{"formula": "NbRb3Se3Te", "sg": "R3m", "case": "neutral V(Nb) defect, 32-atom cell", "xc": "HSE06", "average outward movement of the atoms coordinating the defect site [Å]": -0.499, "maximum atomic displacement in the host lattice [Å]": 2.405}
{"formula": "Ni5PtCoFe", "sg": "P4/mmm", "case": "neutral V(Ni) defect (next to 4 Fe and 8 Ni), 32-atom cell", "xc": "PBEsol", "average outward movement of the atoms coordinating the defect site [Å]": -0.026, "maximum atomic displacement in the host lattice [Å]": 0.032}
{"formula": "SnPt2S4Se2", "sg": "P3m1", "case": "neutral S vacancy (site 3 of 4), 36-atom cell", "xc": "HSE06+D3", "average outward movement of the atoms coordinating the defect site [Å]": -0.087, "maximum atomic displacement in the host lattice [Å]": 1.254}
{"formula": "VTiHf2O8", "sg": "Pmmm", "case": "neutral Vac(O) defect (next to 1 Hf and 2 Ti), 36-atom cell", "xc": "r²SCAN", "average outward movement of the atoms coordinating the defect site [Å]": 0.328, "maximum atomic displacement in the host lattice [Å]": 0.426}
{"formula": "Al3IrHf2", "sg": "R-3m", "case": "neutral Al(Hf) defect, 24-atom cell", "xc": "r²SCAN", "average outward movement of the atoms coordinating the defect site [Å]": -0.016, "maximum atomic displacement in the host lattice [Å]": 0.168}
{"formula": "Ti5Sc3N8", "sg": "R-3m", "case": "neutral Ti(Sc) defect, 32-atom cell", "xc": "r²SCAN", "average outward movement of the atoms coordinating the defect site [Å]": -0.045, "maximum atomic displacement in the host lattice [Å]": 0.046}
{"formula": "FrAsTeO6", "sg": "P312", "case": "neutral V(O) defect, 27-atom cell", "xc": "r²SCAN", "average outward movement of the atoms coordinating the defect site [Å]": 0.084, "maximum atomic displacement in the host lattice [Å]": 0.484}
{"formula": "KHClI", "sg": "Pm", "case": "neutral Cl vacancy, 32-atom cell", "xc": "HSE06", "average outward movement of the atoms coordinating the defect site [Å]": -0.335, "maximum atomic displacement in the host lattice [Å]": 0.615}
{"formula": "CrTiHfN3", "sg": "P3m1", "case": "neutral Ti vacancy, 24-atom cell", "xc": "r²SCAN", "remark": "not the ground state", "average outward movement of the atoms coordinating the defect site [Å]": 0.091, "maximum atomic displacement in the host lattice [Å]": 0.118}
{"formula": "ScY3La3Se8", "sg": "R-3m", "case": "neutral V(La) defect, 30-atom cell", "xc": "r²SCAN", "average outward movement of the atoms coordinating the defect site [Å]": -0.019, "maximum atomic displacement in the host lattice [Å]": 0.067}
{"formula": "AlCdCuS3", "sg": "Cm", "case": "neutral V(Cd) defect, 36-atom cell", "xc": "PBEsol", "average outward movement of the atoms coordinating the defect site [Å]": -0.166, "maximum atomic displacement in the host lattice [Å]": 0.223}
{"formula": "Ga5NAs4", "sg": "Imm2", "case": "neutral V(As) defect (site 1 of 2), 30-atom cell", "xc": "r²SCAN", "average outward movement of the atoms coordinating the defect site [Å]": -0.382, "maximum atomic displacement in the host lattice [Å]": 0.974}
{"formula": "AlGa7N6P2", "sg": "P3m1", "case": "neutral V(P) defect (next to 4 Ga), 48-atom cell", "xc": "r²SCAN", "average outward movement of the atoms coordinating the defect site [Å]": -0.318, "maximum atomic displacement in the host lattice [Å]": 0.377}
{"formula": "In3Cu2Y3", "sg": "P31m", "case": "neutral Cu(In) defect, 24-atom cell", "xc": "r²SCAN", "average outward movement of the atoms coordinating the defect site [Å]": -0.081, "maximum atomic displacement in the host lattice [Å]": 0.243}
{"formula": "Pb6S2Se3Te", "sg": "P-3m1", "case": "neutral V(Se) defect (site 1 of 2), 48-atom cell", "xc": "HSE06", "average outward movement of the atoms coordinating the defect site [Å]": -0.151, "maximum atomic displacement in the host lattice [Å]": 0.325}
{"formula": "CoMoP", "sg": "Pnma", "case": "neutral V(Co) defect, 24-atom cell", "xc": "r²SCAN", "average outward movement of the atoms coordinating the defect site [Å]": -0.051, "maximum atomic displacement in the host lattice [Å]": 0.112}
{"formula": "PtSn3S6Se2", "sg": "P3m1", "case": "neutral Pt(S) defect (site 2 of 6), 36-atom cell", "xc": "r2SCAN+D3(BJ)", "average outward movement of the atoms coordinating the defect site [Å]": -0.179, "maximum atomic displacement in the host lattice [Å]": 0.245}
{"formula": "HfNi4Al3", "sg": "R-3m", "case": "neutral Ni-on-Hf antisite, 32-atom cell", "xc": "r²SCAN", "average outward movement of the atoms coordinating the defect site [Å]": -0.073, "maximum atomic displacement in the host lattice [Å]": 0.102}
{"formula": "AuMgP", "sg": "P3m1", "case": "neutral V(P) defect (7-fold site), 24-atom cell", "xc": "r²SCAN", "average outward movement of the atoms coordinating the defect site [Å]": 0.145, "maximum atomic displacement in the host lattice [Å]": 0.438}
{"formula": "In3NPSb", "sg": "Cm", "case": "neutral Sb(P) defect (site 2 of 2), 36-atom cell", "xc": "r²SCAN", "average outward movement of the atoms coordinating the defect site [Å]": 0.192, "maximum atomic displacement in the host lattice [Å]": 0.243}
{"formula": "PdV2S2Se4", "sg": "C2/m", "case": "neutral Pd-on-S antisite, 27-atom cell", "xc": "rVV10", "average outward movement of the atoms coordinating the defect site [Å]": 0.045, "maximum atomic displacement in the host lattice [Å]": 0.370}
{"formula": "ZnIr3La2Ge4", "sg": "C222", "case": "neutral V(Ge) defect (site 1 of 3), 30-atom cell", "xc": "r²SCAN", "average outward movement of the atoms coordinating the defect site [Å]": -0.677, "maximum atomic displacement in the host lattice [Å]": 0.680}
{"formula": "CsICl6", "sg": "R-3m", "case": "neutral Cs vacancy, 32-atom cell", "xc": "r²SCAN", "average outward movement of the atoms coordinating the defect site [Å]": -0.034, "maximum atomic displacement in the host lattice [Å]": 0.130}
{"formula": "Ga2In2Se3Te", "sg": "Cm", "case": "neutral Se(Te) defect, 48-atom cell", "xc": "r2SCAN+D3(BJ)", "average outward movement of the atoms coordinating the defect site [Å]": -0.068, "maximum atomic displacement in the host lattice [Å]": 0.087}